Q: What does HSE06 hybrid DFT give for NaBeAs (P63/mmc)?
A: The computed direct band gap is 2.16 eV.